{"formula": "amorphous InGaZnO4", "case": "O atom (of a hydroxyl; neighbours Zn at 2.05 Å (which has 4 O), Zn at 2.09 Å (5 O), In at 2.28 Å (6 O); H at 0.971 Å; 0.97 Å from the defect) at interstitial H (charge +1; as a hydroxyl; nearest metals Zn at 2.3 Å, Zn at 2.3 Å, Zn at 2.5 Å, In at 2.6 Å and Ga at 2.9 Å)", "xc": "LAK with a full core hole on r2SCAN geometries", "remark": "such values missed their lab check; a learned potential made the glass", "change in oxygen K-edge X-ray absorption onset energy from that of the same atom without the defect [eV]": 2.21, "E_centroid(with defect) − E_centroid(without defect) for the same atom's O K-edge absorption [eV]": 0.91}